First-principles data

m-zirconium oxide, defect pair of Ga incorporated on the Zr sublattice and an O-site vacancy
functional: HSE06
transition level above valence band (+2/+1): 0.48 eV
transition level below conduction band (+2/+1): 4.73 eV
transition level above valence band (+1/-1): 3.74 eV
transition level below conduction band (+1/-1): 1.47 eV
transition level above valence band (-1/-2): 5.05 eV
transition level below conduction band (-1/-2): 0.16 eV